According to GGA-PBE, a (110)-oriented film of CoFe (about 10 Å thick, with Ag for the outermost Fe) has an electron work function of 4.72 eV.

At the optB88-vdW level, a (110) film of Pd (about 8 Å thick) shows an electron work function of 4.95 eV.

At the GGA-PBEsol level, a (100)-oriented surface of VO2(R) (6.8 Å film) shows an electron work function of 5.67 eV. When VO2 (P21/c) is measured, the work function is 4.81 eV.

At the MS2 level, the (110) surface of W5Mo2 (space group C2/m) (4.3 Å film) shows an electron work function of 4.58 eV.

At the GGA-PBEsol level, the (001) surface of MoAl12 (space group Im-3) (3.8 Å film) shows an electron work function of 4.22 eV.

According to GGA-PBEsol, a two-dimensional crystal of SnGeTe3Se (remark: doubtful) has an electron work function of 5.12 eV.

At the DFT-LDA level, a (100)-oriented surface of orthorhombic SrZrAg2Ga2 (space group Imm2) (8.6 Å film) shows an electron work function of 3.34 eV.

According to PBE+D3, a (111) film of Al (about 12 Å thick, with Sb for the outermost Al) has an electron work function of 4.08 eV.

According to PW91, a (110)-oriented surface of tetragonal TiRu2Cu (space group P4/mmm) (8.7 Å film) has an electron work function of 4.51 eV.

At the DFT-LDA level, a (010)-oriented surface of orthorhombic Al5P2As2Sb (space group Imm2) (6.0 Å film) (remark: doubtful) shows an electron work function of 5.03 eV.

According to DFT-LDA, a (0001)-oriented surface of hexagonal KMo3S3 (space group P6_3/m) (10.9 Å film) has an electron work function of 4.68 eV.

According to RPBE, a (010)-oriented surface of triclinic MgSi (space group P-1) (11.5 Å film) has an electron work function of 3.13 eV.

At the DFT-LDA level, a (110)-oriented surface of orthorhombic TiMoSi4 (space group F222) (8.1 Å film) shows an electron work function of 4.52 eV.

At the MS2 level, a two-dimensional crystal of monoclinic HfSnS2Se2 (space group P2/m) (3 layers) shows an electron work function of 6.12 eV.

According to GGA-PBEsol, the (010) surface of FeNiB2 (space group Pmn21) (5.1 Å film) has an electron work function of 4.59 eV.

At the rSCAN level, a (110)-oriented film of IrCuAl2 (about 8 Å thick) shows an electron work function of 4.93 eV.

At the WC level, the (100) surface of D023-ZrGa3 (space group I4/mmm) (8.0 Å film) shows an electron work function of 4.00 eV.

According to WC, a (001) film of Ta2NbSi6 (about 13 Å thick ({0001} on the underlying hexagonal axes)) has an electron work function of 4.22 eV.

At the PBEsol+D3 level, Sn_Sb (site 2 of 2) in a sheet of Bi2Sb2SeSTe4 (1 in 4) (remark: doubtful) shows an electron work function of 5.62 eV.

According to GGA-PBEsol, the (0001) surface of Lu (space group P63/mmc) (13.4 Å film) has an electron work function of 3.41 eV. When Lu (P63/mmc) is measured, the work function is 3.14 eV (thermionic).

At the PBE+rVV10L level, a (100)-oriented surface of tetragonal CuBiOTe (space group P4/nmm) (6.0 Å film) shows an electron work function of 3.61 eV.

According to revPBE, a (110)-oriented surface of cubic MgLaAuAl (space group F-43m) (10.2 Å film) has an electron work function of 2.97 eV.

According to r²SCAN, a (001)-oriented surface of AuCd-type MoIr (14.4 Å film) has an electron work function of 5.00 eV.

According to GGA-PBE, the (010) surface of NbTaSi2 (space group Amm2) (4.9 Å film) has an electron work function of 4.04 eV.